First-principles data

We ran RPBE//rev-vdW-DF2 on the reaction Ru(cymene)(tmm)* → Ru(tmm)* + cymene* on Ru(0001) (cymene: p-cymene, tmm: trimethylenemethane) (remark: this method puts whole depositions too far uphill) and found that its ΔE of reaction with adsorbates at infinite separation is -2.10 eV.
We ran r2SCAN+rVV10//rev-vdW-DF2 on scission of surface-bound CCHCHCH(O)CC into surface-bound CCHCHCHO and C2 on Mo(321) (remark: not checked against measurements) and found that its ΔE of reaction with adsorbates at infinite separation is -0.76 eV.